When As7 B1 Ga6 (space group R3m, rhombohedral) is calculated with PET-MAD-S 1.6 (machine-learned potential), the elastic stiffness constant C44 is 40.47 GPa, the VRH Poisson's ratio is 0.235, the empirical-model Hv is 6.709 GPa, the longitudinal sound speed in the polycrystalline material is 4.934 km/s, the vt (polycrystal) is 2.902 km/s and the elastic-constant Debye temperature TD is 344.7 K.
We ran r²SCAN on Ca1 Ge2 Mg1 Rh2 (space group P-3m1, trigonal) and found that its E_form is -0.72 eV/atom.
We ran PET-OMAD-S (machine-learned potential) on w-boron nitride and found that its elastic stiffness constant C44 is 313.8 GPa, its highest phonon frequency at q = 0 for the cell used in the calculation is 1132 cm⁻¹, its VRH Poisson's ratio is 0.128, its longitudinal sound speed in the polycrystalline material is 15.54 km/s, its vt (polycrystal) is 10.14 km/s and its elastic-constant Debye temperature TD is 1835 K. In experiments on BN (P63mc), the longitudinal speed of sound is 16000 m/s, or 16 km/s (wurtzite, orientational average, inelastic X-ray scattering), the transverse speed of sound is 11450 m/s (wurtzite, orientational average, inelastic X-ray scattering) and the Debye temperature is 1400 K (wurtzite, 300 K). In experiments on BN (cubic, F-43m), the Poisson's ratio is 0.12.
When Nb4CN3 (space group Fmm2) is calculated with r²SCAN+SOC, the DOS within ~0.4 eV of EF is 0.360 states/eV per atom and the formation energy referenced to the P-6m2 phases of NbN and NbC is -28.51 meV/atom.
When Bi2 K2 Sn1 Zn1 (space group P3m1, trigonal) is calculated with HSE06 (remark: without LO-TO splitting), the highest optical phonon frequency at Γ is 175 cm⁻¹.
When C3 Ge2 Si5 (space group I-4m2, tetragonal) (biaxially strained by -0.8% in the (001) plane) is calculated with r²SCAN-L, the DOS within ~0.2 eV of EF is 0.159 states/eV per atom and the avg. in-plane stress (+ = tension) is -1.487 GPa.
When Sr3MgAg2 (space group P4/mmm) is calculated with PBEsol, the average volume per atom is 30.5 A^3/atom.
We ran OFR2 on KH3N3C3O3Cl (space group R3m, rhombohedral) (remark: doubtful) and found that its harmonic mean of the directional hole effective masses is 6.173 m_0.
We ran PBEsol on potassium hexafluoroarsenate (space group R-3, rhombohedral) (uniaxially strained by +1.5% along [0001]) and found that its static relative permittivity is 7.4.
When Cd1 Hg4 Te8 Zn3 (space group P3m1, trigonal) is calculated with Stillinger-Weber (force field), the bulk modulus K is 47 GPa.
We ran PET-OMAD-S (machine-learned potential) on As2 Ca1 Cd2 (space group P-3m1, trigonal) and found that its elastic stiffness constant C44 is 26.54 GPa, its VRH Poisson's ratio is 0.267, its longitudinal sound speed in the polycrystalline material is 3.986 km/s, its vt (polycrystal) is 2.246 km/s and its elastic-constant Debye temperature TD is 259.9 K.
When Cs5Rb3Te4 (space group Pm) is calculated with SCAN+rVV10 (remark: doubtful), the harmonic mean of the directional hole effective masses is 1.385 m_0.